Q: What does PET-OMAD-S (machine-learned potential) give for K4ZnBiAs [R3m] (-1% biaxial strain in the (10-10) plane) (remark: without LO-TO splitting)?
A: The top zone-centre optical mode is 306 cm⁻¹.

Task: estimate the r2SCAN result for Sn4S5Se3 [R3m].
Answer: V/N 25.0 A^3/atom

Task: estimate the LDA result for Sn2VS5Se [P3m1] (-1.6% uniaxial strain along [1-100]).
Answer: theoretical band gap 0.00 eV

Task: estimate the PBE result for MgGeN2 [P21/c].
Answer: hole eff. mass (directional harmonic avg.) 0.865 m₀

Task: estimate the r2SCAN result for Y3InC [Pm-3m] (+2.4% biaxial strain in the (110) plane).
Answer: strain energy per atom 15.90 meV atom⁻¹ and average of the two in-plane principal stresses (tension taken as positive) 4.309 GPa

Task: estimate the PET-OMat-S (machine-learned potential) result for TaZr3Si8 [C222] (remark: without LO-TO splitting).
Answer: top zone-centre optical mode 374 cm⁻¹

Q: What does LDA give for NiPtMn2 [Pmmm] (+1.5% biaxial strain in the (001) plane) (remark: doubtful)?
A: The lowest ω_opt(Γ) (< 0 if imaginary) is 111.9 cm⁻¹.

Q: What does PBE give for Ti2Sr2O3Se3 [Cmmm] (at 1.5 GPa)?
A: The longest O bond length in the first coordination shell is 1.947 angstrom and the volume strain εV is -1.630 %.

Task: estimate the TPSS result for Al3Ga2As5 [I-4m2] (at 6 GPa) (remark: doubtful).
Answer: average electron effective mass 0.33 m₀

Q: What does PBE give for ruthenium tetraboride [Pnnm]?
A: The V/N is 8.2 A^3/atom.

Task: estimate the PBEsol result for Pb6SSe3Te2 [Pm] (+3% uniaxial strain along [001], other dimensions held).
Answer: strain energy per atom 5.737 meV atom⁻¹ and tension-positive uniaxial stress 2.063 GPa

Task: estimate the PBE result for GdScO3 [Pmm2].
Answer: unit-cell parameter a 3.476 angstrom, unit-cell edge length b 3.879 angstrom, cell length c 5.375 angstrom, ρ 5.733 g/cm3 and mean NN distance 2.163 angstrom
Experiment gives GdScO3 (perovskite, Pnma) a density of 6.638 g/cm³ (from unit-cell volume).

Q: What does LDA give for B2 AlIr [Pm-3m] (at 1.5 GPa)?
A: The V/N is 13.0 A^3/atom.

Task: estimate the GFN1-xTB (tight binding) result for In5PAs4 [Cm].
Answer: G_Hill 15.30 GPa, Young's modulus E in the Hill approximation 42.02 GPa, Poisson's ratio (Voigt–Reuss–Hill average) 0.373, hardness (Vickers, empirical estimate) 2.310 GPa, polycrystalline longitudinal elastic wave velocity vl 3.739 km/s and speed of sound (shear waves, polycrystal) 1.681 km/s

Q: What does LDA give for CuSe [Pmmn]?
A: The theoretical band gap is 0.00 eV.

Q: What does PBEsol give for GaSc2AlN4 [I4/mmm] (at 6 GPa)?
A: The unit-cell parameter a is 4.284 angstrom, the cell length c is 8.663 angstrom, the ρ is 5.068 g/cm3, the mean NN distance is 2.112 angstrom and the average of the 6 shortest interatomic distances from the Ga site is 2.185 angstrom.